Simulation summary

Within DFT (PBEsol), the band of the symmetric C-H stretch of CH3 bonded to C (2 modes per cell) at the reacting site after the step O-H* + SiMe3(NEt2) → O-SiMe2(NEt2)* + CH4 on amorphous SiO2 with a surface OH density of 4.1 nm⁻² (1.5 nm² cell) (remark: not checked against measurements; one small patch, and a learned potential made the glass; the product may have lower forms) is found to have an IR intensity per cell with the field normal to the surface of 9.9 km/mol.
The band of the bend of NH bonded to two Si (the higher in wavenumber of 2 such; 2 modes per cell) at the reacting site before the step N-H* + MoF6 → N-MoF5* + HF on (0001) face of beta-Si3N4 carrying 6.0 NH2 sites and 6.0 NH sites per nm² (1.5 nm² cell) was studied in rev-vdW-DF2 (remark: not checked against measurements; other bonds also changed, which the equation doesn't show), where its IR intensity per cell with the field normal to the surface equals 25 km/mol.
Within rev-vdW-DF2, the band of the bend of OH bonded to Si (mixed with the Si-O stretch of OH bonded to Si; motion of the slab's own bonds; one mode per cell) at the reacting site after the step H2O(g) → OH* + H* (at two bonded surface atoms (bare Si and bare Si)) on otherwise H-covered Si(110) (1.3 nm² cell) (remark: not checked against measurements; the product may have lower forms) is found to have an IR intensity per cell with the field normal to the surface of 7.8 km/mol.
The band of the bend of OH bonded to Ga and In (one mode per cell) at the reacting site after the step O-H* + O-HfCl3* → (O)2HfCl2* + HCl (earlier: HfCl4 binds at O-H and loses Cl as HCl) on amorphous InGaZnO4 with a surface OH density of 6.9 nm⁻² (1.2 nm² cell) was studied in DFT (PBEsol) (remark: not checked against measurements; one small patch, and a learned potential made the glass; the product may have lower forms; rough, from few k-points), where its absolute IR intensity A per cell (E ∥ surface, both directions summed) equals 250 km/mol.